First-principles data

tetragonal Cs3TaO8 (space group #121), -1.5% biaxial strain in the (110) plane
functional: DFT (LDA)
remark: doubtful
directionally averaged hole effective mass (harmonic mean): 3.897 m_0

tetragonal Ba2ZrSnO6 (space group #123)
functional: DFT (LDA)
remark: doubtful
directionally averaged hole effective mass (harmonic mean): 1.086 m_0

BiSb3Se3Te3 (space group R3m), -1.6% uniaxial strain along [100]
functional: PBE+D3
remark: doubtful: the gap is so narrow that the bands may be inverted
directionally averaged hole effective mass (harmonic mean): 0.108 m_0

rhombohedral GaAlAsSb (space group #160)
functional: DFT-PBE
remark: doubtful: the gap is so narrow that the bands may be inverted
directionally averaged hole effective mass (harmonic mean): 0.072 m_0

tetragonal Cu6TaNbS8 (space group #111)
functional: DFT-PBEsol
directionally averaged hole effective mass (harmonic mean): 0.757 m_0

rock-salt KF, -2% uniaxial strain along [001]
functional: PBE+D3(BJ)
remark: doubtful
directionally averaged hole effective mass (harmonic mean): 2.647 m_0

monoclinic RbKH4N2 (space group #6), +1.5% uniaxial strain along [100], other dimensions held
functional: DFT-r2SCAN
remark: doubtful
directionally averaged hole effective mass (harmonic mean): 1.952 m_0

monoclinic MgZnSe2 (space group #8), +2.4% uniaxial strain along [001]
functional: DFT (LDA)
directionally averaged hole effective mass (harmonic mean): 0.335 m_0